First-principles data

According to r²SCAN, Sn3SiO8 (space group C2) has a mean electronic relative permittivity of 2.485 and a long-wavelength refractive index (mean over directions) of 1.576.

At the LDA level, Ca<sub>2</sub>IN (space group P6<sub>3</sub>/mmc) (ε<sub>biax</sub> = +3% in the (10-10) plane) shows a mean electronic relative permittivity of 5.707 and a long-wavelength refractive index (mean over directions) of 2.389.

According to PBEsol, I<sub>5</sub>PRb<sub>2</sub> (space group I4mm) has a mean electronic relative permittivity of 4.808 and a long-wavelength refractive index (mean over directions) of 2.193.

At the N12 level, LiNbO3-type ZnGeO3 (space group R3c) (+1.8% shear strain between [1-100] and [11-20]) shows a mean electronic relative permittivity of 4.434 and a long-wavelength refractive index (mean over directions) of 2.106.

According to PBEsol, ordered AlP<sub>0.4</sub>Sb<sub>0.2</sub>As<sub>0.4</sub> (space group C2) has a mean electronic relative permittivity of 9.713 and a long-wavelength refractive index (mean over directions) of 3.117.

At the PBEsol level, CaOS<sub>3</sub>Sr<sub>3</sub> (space group Amm2) shows a mean electronic relative permittivity of 4.678 and a long-wavelength refractive index (mean over directions) of 2.163.

At the PBEsol level, AgAsSc<sub>2</sub>Se<sub>2</sub> (space group I-4m2) (remark: doubtful) shows a mean electronic relative permittivity of 8.050 and a long-wavelength refractive index (mean over directions) of 2.837.

According to r²SCAN, TlI (space group Fm-3m) (on the lattice of TlAt) has a mean electronic relative permittivity of 4.999, a long-wavelength refractive index (mean over directions) of 2.236 and a birefringence (extraordinary less ordinary index) of 0.000. Experiment gives unstrained TlI (Cmcm) an electronic permittivity of 7.7 (square of refractive index, labelled sodium D line) and a refractive index of 2.78 (at 550 nm).